* InGaZnO4 in the amorphous state, O atom (bonded to 2 In, 1 Ga and 1 Zn; 2.72 Å from the defect) at an O vacancy holding one H (charge -1; as H on metal; the missing O was bonded to 3 In and 1 Zn; nearest metals Zn at 1.6 Å, In at 2.0 Å, In at 2.3 Å, In at 2.5 Å and Ga at 3.6 Å): DFT-r2SCAN (remark: not checked against measurements; a learned potential made the glass; metals trap two of the electrons, and in HSE06 such forms are almost never as stable as charge +1; without the cell's charged background, about 0.2 eV higher per unit of positive charge; with the core hole its sign may differ) initial-state ΔBE(O 1s) vs. the O mean in the defect-free film -0.09 eV, initial-state O 1s core-level binding energy shift relative to the same atom in the defect-free structure 0.24 eV